DFT results

compound & symmetry & method & result \\
\hline
YMgZn11 & C2/m & r2SCAN meta-GGA & shear modulus 55.9 GPa; Young's modulus 137 GPa; Poisson ratio 0.23; density 6.79 g/cm³; hydrostatic bulk modulus 84.4 GPa; universal anisotropy index 0.39 \\
BaBr2F8 & I-4 & r2SCAN meta-GGA & mean Bader charge (Ba) 1.79 e; mean Bader charge (Br) 1.55 e; mean Bader charge (F) -0.61 e \\